{"compound": "barium strontium iron oxide (Ba2SrFeO6)", "space_group": "I4/m, no. 87", "system": "(100) surface plane, 5.9 Å slab", "method": "PBEsol+DMFT", "computed band gap [eV]": 0.6}
{"compound": "hafnium tin sulfide (HfSnS4)", "space_group": "P21/m, no. 11", "method": "TASK", "computed band gap [eV]": 2.1}
{"compound": "Sr2La2O5", "space_group": "Cmce", "method": "vdW-DF-C09", "computed band gap [eV]": 3.4}
{"compound": "Hf2In5 intermetallic", "system": "(100)-cut slab, approximately 10 Å thick, with Tl on the outermost In sites", "method": "hybrid DFT (HSE06)", "computed band gap [eV]": 0.0}
{"compound": "CuFeSb", "system": "(100) film, about 8 Å thick, with Ag for the outermost Cu", "method": "hybrid DFT (HSE06)", "computed band gap [eV]": 0.0}
{"compound": "titanium cobalt germanide (TiCoGe)", "space_group": "Pnma, no. 62", "system": "(100) surface plane, 9.2 Å slab", "method": "BEEF-vdW", "computed band gap [eV]": 0.0}
{"compound": "Fe2Co3 intermetallic", "system": "(0001)-cut slab, film thickness ~8 Å, {111}-oriented with respect to the parent cubic axes", "method": "hybrid DFT (HSE06)", "computed band gap [eV]": 0.0}
{"compound": "cubic chromium(III) nitride", "system": "(001) surface plane, 6.1 Å slab", "method": "HSE12", "remark": "not the ground state", "computed band gap [eV]": 0.0}
{"compound": "SnGeO2", "space_group": "Pc, no. 7", "method": "hybrid DFT (HSE06)", "computed band gap [eV]": 2.5}
{"compound": "PtB", "system": "(100) film, about 8 Å thick, with Co for the outermost Pt", "method": "HSE12", "computed band gap [eV]": 0.0}
{"compound": "Al5NP3As", "space_group": "Imm2", "method": "DFT (r2SCAN)", "computed band gap [eV]": 1.5}
{"compound": "barium strontium sulfide (Ba2SrS3)", "system": "(100)-cut slab, roughly 11 Å in thickness, a {110} face of the cubic parent, outermost barium substituted with calcium", "method": "DFT (PBEsol)", "computed band gap [eV]": 1.5}
{"compound": "Pb3Zn2S2Te3", "space_group": "Cm, no. 8", "method": "r2SCAN+rVV10", "computed band gap [eV]": 1.0}
{"compound": "LaAu2ZnAl2 intermetallic", "space_group": "P-3m1, no. 164", "system": "(11-20) surface plane, 6.6 Å slab", "method": "DFT (r2SCAN)", "computed band gap [eV]": 0.0}
{"compound": "Al2InGaP3Sb", "space_group": "Amm2, no. 38", "method": "DFT (PBEsol)", "computed band gap [eV]": 0.6}
{"compound": "CaZnIn4 intermetallic", "system": "(110)-cut slab, ≈13-Å-thick layer with the outermost Ca substituted by Sr, indices in the ordered crystal's lattice basis", "method": "DFT (LDA)", "computed band gap [eV]": 0.0}
{"compound": "Sc4RhCu2Ga intermetallic", "space_group": "R-3m, no. 166", "system": "(10-10) surface plane, 6.6 Å slab", "method": "hybrid DFT (HSE06)", "computed band gap [eV]": 0.0}
{"compound": "beryllium hafnium silicide (BeHfSi)", "space_group": "P63/mmc, no. 194", "system": "(11-20) surface plane, 9.2 Å slab", "method": "DFT (PBEsol)", "computed band gap [eV]": 0.0}
{"compound": "Zn2SiF8", "space_group": "C2/m, no. 12", "method": "DFT (r2SCAN)", "computed band gap [eV]": 5.5}
{"compound": "sodium platinum sulfide (Na2PtS2)", "space_group": "Cmc21, no. 36", "system": "(100) surface plane, 3.6 Å slab", "method": "hybrid DFT (HSE06)", "computed band gap [eV]": 1.9}
{"compound": "Sn5S6", "space_group": "C2/m", "method": "hybrid DFT (HSE06)", "computed band gap [eV]": 0.8}
{"compound": "orthorhombic CaNbO3", "system": "(100) surface plane, 5.6 Å slab", "method": "hybrid DFT (HSE06)", "computed band gap [eV]": 0.0}
{"compound": "scandium platinum selenide (Sc6PtSe2)", "space_group": "P-62m, no. 189", "method": "optB88-vdW", "computed band gap [eV]": 0.0}
{"compound": "V2Ru2Ga intermetallic", "space_group": "Cmcm, no. 63", "system": "(110) surface plane, 5.9 Å slab", "method": "DFT (r2SCAN)", "computed band gap [eV]": 0.0}